Compound; Space group; System; Theory; Remark; Result
CuAu5Se3; P4/nmm; -; r2SCAN+rVV10; -; energy of formation 0.05 eV/atom
Hf3V6MnAl2; P3m1; -; DFT (r2SCAN); the magnetic order is undecided; net moment 0.02 μB/atom
full-Heusler Co2FeSi(211) surface; -; -; DFT (r2SCAN); -; surface energy 2.66 J/m2
ZrMnNi; Amm2; (120) surface; DFT (r2SCAN); -; surface energy 2.05 J/m2
Ca4C3; C2/m; -; DFT (r2SCAN); -; "density 2.16 g/cm³; energy above competing phases 78 meV/atom; cohesive energy 4.58 eV/atom; states at Fermi level 0.23 per eV per atom"
SnTeSe(10-1) surface; P2_1/m; -; r2SCAN+rVV10; -; surface energy 0.23 J/m2
W7Ge3; P4/mmm; -; DFT (r2SCAN); -; volume 15.4 Å³/atom
GeW2S6; P-3m1; -; r2SCAN+rVV10; -; theoretical band gap 0.08 eV
Mg2FeReO6; R3; -; r2SCAN+U; -; bulk modulus 183 GPa
CsNa2YBi2; P1; -; DFT (r2SCAN); -; net moment 0.00 μB/atom
Cu2PSe4F; Fmm2; -; r2SCAN+rVV10; -; energy of formation -0.52 eV/atom
Hf9Zn7; Pm-3m; -; DFT (r2SCAN); -; bulk modulus 117 GPa
ZrPt3Si; Cmcm; -; DFT (r2SCAN); -; "density 14.68 g/cm³; cohesive energy 6.45 eV/atom; states at Fermi level 0.355 per eV per atom"
Y2GeTe4; P2/c; -; r2SCAN+rVV10; -; net moment 0.00 μB/atom
MgZrCu4(331) surface; F-43m; -; DFT (r2SCAN); -; surface energy 1.78 J/m2
Rb5Zr4F21(001) surface; P2_1; -; r2SCAN+rVV10; -; surface energy 0.35 J/m2